Calculated properties

## CoAl2O4 (Fd-3m), neutral O vacancy, O-rich
r2SCAN+U results
energy of formation: 6.7 eV

## ThHfTa2N6 (Pmc21)
r²SCAN results
net magnetization: 0.0 Bohr magnetons per atom

## Sr3Sc2O5Te (P4/mmm)
HSE06 results
computed bandgap: 3.2 eV

## AgBO2 (I-42d)
HSE06+D3 results
atomic volume: 9 Å³/atom

## CsK5Mg6F18 (Cmcm)
r2SCAN+rVV10 results
formation energy: -3.6 eV per atom

## Ag4SCl2 (Fd-3m)
r2SCAN+rVV10 results
formation energy: -0.3 eV per atom

## Sr20Ge11(110) surface (Amm2)
r²SCAN results
r2SCAN molecular adsorption energy of CH4: -0.15 eV

## TaNbBC (Cmcm)
r²SCAN results
D_calc: 10.80 g cm⁻³
energy relative to competing phases: 47 meV per atom
cohesive energy: 7.78 eV per atom
density of states at the Fermi energy: 0.30 per eV per atom